Task: estimate the full matrix elements in PBEsol, on HSE06's bands result for rocksalt BaO (carriers: electrons).
Answer: electron mobility from full matrix elements 45 cm²/(V s)